Simulation summary

According to r²SCAN, O$_{12}$YZr$_5$ (P1, #1) has a lowest optical vibration of 91 cm⁻¹.
At the r²SCAN+rVV10 level, Ag$_2$CdS$_3$SeSn (Cm, #8) shows a lowest optical vibration of 27 cm⁻¹ and a highest vibration at Γ, with the longitudinal shift of 353 cm⁻¹.
According to r²SCAN+rVV10, SbSiTe3 (R-3) has a lowest optical vibration of 40 cm⁻¹ and a highest vibration at Γ, with the longitudinal shift of 497 cm⁻¹.
According to r²SCAN+U, rhodonite (MnO$_3$Si) has a lowest optical vibration of 62 cm⁻¹.
According to r²SCAN+rVV10, B$_2$MgO$_4$ (C2/c, #15) has a lowest optical vibration of 236 cm⁻¹, a highest vibration at Γ, with the longitudinal shift of 1295 cm⁻¹, a total width of the hyperbolic ranges of 521 cm⁻¹ and a lowest polar vibration of 280 cm⁻¹.
According to r²SCAN+U, beta-VO(SO4) (Pnma) has a lowest optical vibration of 58 cm⁻¹.
At the r²SCAN+U level, Fe$_2$O$_6$W (P4$_2$/mnm, #136) shows a lowest optical vibration of 44 cm⁻¹.
According to r²SCAN+rVV10, Gd$_3$InO$_6$ (Ia-3, #206) has a lowest optical vibration of 82 cm⁻¹.
At the r²SCAN+U level, FeMg$_3$O$_8$Si$_2$ (Pmc2$_1$, #26) shows a lowest optical vibration of 85 cm⁻¹.
At the r²SCAN+rVV10 level, Bi$_3$LaTe$_6$ (P2$_1$/m, #11) shows a lowest optical vibration of 24 cm⁻¹ and a highest vibration at Γ, with the longitudinal shift of 150 cm⁻¹.
According to r²SCAN, As$_3$Ba$_5$O$_{13}$ (P6$_3$/m, #176) has a lowest optical vibration of 39 cm⁻¹.
At the r²SCAN level, K$_3$Nb$_2$O$_8$Sc (P-3m1, #164) shows a lowest optical vibration of 20 cm⁻¹ and a width of negative permittivity between 770 and 1250 cm⁻¹ of 62.3 cm⁻¹.
At the r²SCAN+U level, galaxite (Al$_2$MnO$_4$) shows a lowest optical vibration of 201 cm⁻¹.
According to r²SCAN+U, Sm2MnTiO6 (P21/c) has a lowest optical vibration of 81 cm⁻¹.
According to r²SCAN, AlInMnS$_4$ (Pnma, #62) has a lowest optical vibration of 51 cm⁻¹.
According to r²SCAN+U, O$_5$TaW (C2/c, #15) has a lowest optical vibration of -80 cm⁻¹.